DFT results

PBEsol ΔSCF on r2SCAN geometries gives silicon-site boron complexed with interstitial oxygen in zinc blende Si0.5Ge0.5 in No. 216 (an ordered alloy, charge -1, atom: Ge with 1 O at 1.81 Å, 1 B at 2.09 Å and 2 Si at 2.41 Å, 1.8 Å from the defect) (remark: such values missed their lab check; one k-point can split like atoms by about 0.3 eV; it made Ge-O's shifts about four times too small) a ΔBE(Ge 2p) vs. defect-free bulk of -0.04 eV.
transition-state theory on rev-vdW-DF2//r2SCAN+rVV10 predicts that the reaction Si2Cl6 → Si2Cl6* (between the inhibitors) at a full inhibitor layer of (dimethylamino)trimethylsilane (bound by SiMe3(NMe2) → SiC5H14N* + ½ H2; 2.0 per nm²) on W (110), bare (1.48 nm² cell, gas at 10 Pa) (remark: not checked against measurements; from a constrained structure, not a true saddle; the inhibitors move aside, over an unknown barrier; the top may be a constrained point on the way into the layer; with estimated vibrations) has a decadic logarithm of the rate coefficient in s⁻¹ for reaction out of the adsorbed state at 400 °C of 2.4.
r2SCAN+rVV10 gives interstitial nickel in h-BN in No. 194 a closest nickel–nitrogen distance, charge state +2 of 2.19 Å, a closest nickel–nitrogen distance, charge state +1 of 2.17 Å, a closest nickel–nitrogen distance, charge state 0 of 1.95 Å and a closest nickel–boron distance, charge state -2 of 2.02 Å.
TASK predicts that Mg_Ga defect near the interface between amorphous Al2O3 and the amorphous InGa3Zn2O8 beneath it (2.3 Å into the amorphous InGa3Zn2O8 from interface 1) (remark: one site in one model; the glass itself may hold the carrier; the same calculation in HSE06 missed its lab check) has a (0/-1) charge transition level above the VBM of amorphous InGa3Zn2O8 of 0.00 eV.
r2SCAN-D4//ωB97X-D3(BJ) predicts that the dissociative attachment of a free electron to CF3I (gas phase, products CF2I⁻ and F) (remark: not checked against measurements) has a thermochemical threshold at 0 K of 2.67 eV.
DFT (r2SCAN) predicts that an O atom (bonded to 2 In and 1 Zn; 3.68 Å from the defect) at an O vacancy (charge 0; the missing O was bonded to 2 In and 1 Zn; nearest metals In at 1.6 Å, In at 1.9 Å, Zn at 3.4 Å, Zn at 3.4 Å and Zn at 3.5 Å) in InGaZnO4 in a low-density amorphous state at 5.53 g/cm³ (remark: not checked against measurements; a learned potential made the glass; with the core hole its sign may differ) has an initial-state oxygen 1s core-electron binding energy minus its mean value in the film without defects of -0.37 eV and an O 1s binding energy shift in the initial-state approximation, relative to the same atom without the defect of 0.26 eV.
RPBE//rev-vdW-DF2 predicts that the surface reaction Al(CH3)2ClI* + TiI3* → Ti(CH3)I3* + Al(CH3)ClI* on the Al-terminated γ-TiAl(110) surface (remark: this method puts whole depositions too far uphill) has a ΔE of reaction with adsorbates at infinite separation of -0.06 eV.
rev-vdW-DF2//r2SCAN+rVV10 predicts that the reaction Ru(tmm)(CO)3 → Ru(tmm)(CO)2* + CO (Ru(tmm)(CO)3 = tricarbonyl(trimethylenemethane)ruthenium) on Cu2O(100) surface bearing 5.6 bridging OH groups per nm², representing the native oxide of copper (1.43 nm² cell) (remark: r2SCAN+rVV10 missed its lab check on barriers; the saddle may be that of another motion) has an Ea from the adsorbed state of 1.48 eV and an ETS relative to the separated reactants of 0.92 eV.
RPBE on r2SCAN geometries predicts that solute Ni atoms in TaSi2 in No. 180 (rich limits set by the pure elements or spontaneous vacancies, ignoring other compounds) (remark: the same calculation in r2SCAN missed its lab check) has a Ta-rich equilibrium activation enthalpy of diffusion via V_Si, with its most stable site as the zero of energy of 2.27 eV and an activation energy for Si-vacancy-mediated diffusion at equilibrium under Si-rich conditions, referenced to the most stable site of 2.94 eV.
LAK on r2SCAN geometries gives the metal atom (of those within 4 Å) whose 1s level changes most at interstitial H (charge +1) in amorphous In2O3 (remark: such values missed their lab check, which had only other elements; a learned potential made the glass; some sites aren't minima in HSE06; some sites include a lasting rearrangement of the glass) a mean magnitude of the ¹¹⁵In quadrupolar coupling constant C_Q over 16 sites where that atom is In of 203 MHz, a smallest ¹¹⁵In NMR quadrupolar coupling magnitude C_Q among 16 sites where the atom in question is indium of 80 MHz, a magnitude of the ¹¹⁵In NQCC C_Q, highest of 16 In-occupied sites of 284 MHz, a spread (1 s.d.) in the absolute value of the nuclear quadrupole coupling constant C_Q of ¹¹⁵In among 16 sites where the atom is indium of 61 MHz, a mean abs(C_Q) of ¹¹⁵In bonded to 5 O (8 sites) of 217 MHz and a mean abs(C_Q) of ¹¹⁵In bonded to 6 O (7 sites) of 185 MHz.
r2SCAN ΔSCF gives an O atom (bonded to 1 Ti at 1.87 Å and 2 Zr at 2.14 to 2.25 Å; 2.0 Å into the amorphous ZrO2 from the electrode's outer plane) in a stack of metal-insulator-metal stack (amorphous ZrO2, TiN(001) electrodes, O excess of 5.2 atoms/nm²) (remark: atoms' shifts narrowly missed their lab check; one small model of the interface; the oxide's binding energies are probably too high) an O 1s BE (vs. EF, calibrated to one measured line) of 530.10 eV.
r2SCAN+rVV10//rev-vdW-DF2 gives the reaction Co(Me-amd)2* → Co(Me-amd)* + Me-amd* on Co/Si-terminated CoSi(100) (Me-amd: N,N'-dimethylacetamidinate) (remark: the same calculation in rev-vdW-DF2 missed its lab check; the energy of spin polarization is rev-vdW-DF2's; may be bound too weakly, as this method favours another spin; the barrier may be far too high, as the path may not begin at the reactant's lowest pose; DFT didn't follow the whole path; the slab's lower magnetic state isn't used) an activation energy from the adsorbed reactant of 1.63 eV and an ETS − E(gas-phase reactant) of -3.35 eV.